formula	symmetry	case	method	result
(110)-oriented KH surface	Fm-3m	slab thickness = 7.9 Å	vdW-DF-C09	ionisation energy 3.10 eV
GeCr2SiSe6	R3	-	HSEsol	calculated E_gap 1.38 eV
(010)-oriented FeNi3B4 surface	Amm2	slab thickness = 7.1 Å	PBEsol	net spin moment 0.13 μB per atom
AlIn3N4	Pm-3m	-	LAK	calculated E_gap 1.37 eV